Computed values

SrN6 (Fddd), neutral O interstitial, 56-atom cell, N-rich
functional: SevenNet-0+D3(BJ) (machine-learned potential)
formation energy E_f: 0.27 eV

La₂Rh₄Sb₃Zr (P4̄m2), neutral interstitial antimony, vs. pure elements, 30 atoms/cell
functional: DFT-r2SCAN
formation energy E_f: 2.83 eV

CaSSeSr (R3m), neutral sulfur vacancy, vs. pure elements, 28 atoms/cell
functional: rev-vdW-DF2
remark: doubtful: it includes the strain energy of another functional's geometry
formation energy E_f: 5.11 eV

IrMg₄PtSi₂ (P6̄m2), neutral silicon vacancy (next to 3 Pt), vs. pure elements, 32 atoms/cell
functional: DFT-HSE06
remark: doubtful: it includes the strain energy of another functional's geometry
formation energy E_f: 1.89 eV

YSnSe2O (P4/nmm), neutral Se-on-Sn antisite, 30-atom cell, from the pure elements
functional: r2SCAN+D3(BJ)+SOC
remark: doubtful: it includes the strain energy of another functional's geometry
formation energy E_f: 1.57 eV

Ta4Cu3 (P6/mmm), neutral Cu-on-Ta antisite (14-fold site), 28-atom cell, Cu-rich
functional: DFT-r2SCAN
formation energy E_f: 1.01 eV

Al₂As₅Ga₆P₃ (Pm), neutral phosphorus vacancy (site 2 of 3), vs. pure elements, 32 atoms/cell
functional: DFT-HSE06
remark: doubtful: it includes the strain energy of another functional's geometry
formation energy E_f: 3.83 eV

WRu3Ge4 (R3), neutral W vacancy, 32-atom cell, from the pure elements
functional: DFT-PBEsol
formation energy E_f: -0.32 eV

Fe2GaAl (Fm-3m), neutral Fe-on-Al antisite, 32-atom cell, from the pure elements
functional: DFT-PBEsol
formation energy E_f: 0.59 eV

N₂OTi₆ (P3̄1m), neutral titanium vacancy, vs. pure elements, 27 atoms/cell
functional: DFT (LDA)
remark: doubtful: it includes the strain energy of another functional's geometry
formation energy E_f: 3.96 eV

Cd₂HgTe₃ (P3m1), neutral cadmium vacancy (site 4 of 4), vs. pure elements, 36 atoms/cell
functional: DFT-PBEsol
remark: doubtful
formation energy E_f: 2.32 eV

Al5P4As (Cm), neutral Al vacancy (site 1 of 5), 50-atom cell, from the pure elements
functional: DFT-HSE06
remark: doubtful: it includes the strain energy of another functional's geometry
formation energy E_f: 5.35 eV

Zr5ZnSb3 (P63/mcm), neutral Zr-on-Zn antisite, 36-atom cell, from the pure elements
functional: DFT-PBEsol
formation energy E_f: 2.70 eV

Ge₃Sn (R3m), neutral germanium vacancy (site 3 of 6), 32-atom supercell, Ge-rich conditions
functional: DFT-r2SCAN
formation energy E_f: 2.43 eV

BiInMg₁₄ (P4/mmm), neutral magnesium vacancy (site 1 of 5), vs. pure elements, 32 atoms/cell
functional: SOGGA
formation energy E_f: 0.82 eV

Ag2CuAl (P2/m), neutral C interstitial, 32-atom cell, from the pure elements
functional: vdW-DF
remark: doubtful: it includes the strain energy of another functional's geometry
formation energy E_f: 2.66 eV

B2NP (P-4m2), neutral B-on-P antisite, 64-atom cell, from the pure elements
functional: DFT-PBEsol
formation energy E_f: 0.99 eV

C₂MgSSc₄ (P6̄m2), neutral sulfur vacancy, vs. pure elements, 32 atoms/cell
functional: DFT-PBEsol
formation energy E_f: 4.25 eV

Al₆InSb₇ (R3m), neutral antimony vacancy (site 6 of 7), vs. pure elements, 42 atoms/cell
functional: r2SCAN+D3(BJ)-ATM
remark: doubtful: it includes the strain energy of another functional's geometry
formation energy E_f: 4.02 eV

NbRu₄Y₃ (P4/mmm), neutral ruthenium vacancy (9-fold site), vs. pure elements, 32 atoms/cell
functional: r2SCAN+SOC
remark: doubtful: it includes the strain energy of another functional's geometry
formation energy E_f: 1.85 eV

Cd₂SSe₂Zn (P3m1), neutral selenium vacancy (site 2 of 4), vs. pure elements, 36 atoms/cell
functional: DFT-PBEsol
formation energy E_f: 2.30 eV

NbTe₄Zr (C2/m), neutral zirconium vacancy, vs. pure elements, 36 atoms/cell
functional: r2SCAN+D3(BJ)
formation energy E_f: 4.01 eV

Al₂AsGa₄P₅ (P3m1), neutral gallium vacancy (site 2 of 4), vs. pure elements, 36 atoms/cell
functional: DFT (LDA)
remark: doubtful: it includes the strain energy of another functional's geometry
formation energy E_f: 4.50 eV

CHf₄N₅Ti₂ (P3m1), neutral carbon vacancy, vs. pure elements, 48 atoms/cell
functional: DFT-HSE06
remark: doubtful: it includes the strain energy of another functional's geometry
formation energy E_f: 2.21 eV